Simulation summary

| Formula | System | Functional | Remark | Relative energy with respect to the ferroelectric Pca2_1 phase [meV per formula unit] |
|---|---|---|---|---|
| tetragonal P42/nmc Hf0.5Zr0.5O2 with Be substituting 6.25% of the cation sites and charge-compensating vacancies on 3.12% of the O sites | 0 GPa, Hf15Zr15Be2O62 quasirandom supercell, single configuration | PBEsol | the same calculation in r2SCAN+rVV10 missed its lab check | -11.9 |